First-principles data

HfPbPBr, sheet | DFT (PBE) | DOS near EF (about ±0.2 eV) 0.394 states/eV per atom
K2Si4O9 (P-1, no. 2), -2.4% uniaxial strain along [100] | PBE+D3(BJ) | calculated direct band gap 4.744 eV
Co2Ag (I4/mcm) | PET-OMat-S (machine-learned potential) | lowest Γ-point phonon frequency excluding acoustic modes (imaginary reported as negative) -90.30 cm-1
WTa3Si2Ge2 (Pm, no. 6) | r2SCAN meta-GGA | formation energy -0.1 eV per atom